DFT results

1. the reaction RhHF5* + H* → RhF5* + H2* on Rh(111): harmonic transition-state theory on rev-vdW-DF2 (remark: this method missed its lab check on barriers; the path's real top is probably higher; probably too high; only an estimate, as no saddle converged) log10 k_fwd (s⁻¹ per site, unit coverages) at 200 °C 12.6, log10 k_fwd (s⁻¹ per site, unit coverages) at 300 °C 13.1, log10 k_fwd (s⁻¹ per site, unit coverages) at 400 °C 13.1, log10 of the reverse rate constant in s⁻¹ at 300 °C, per site at unit coverages 9.2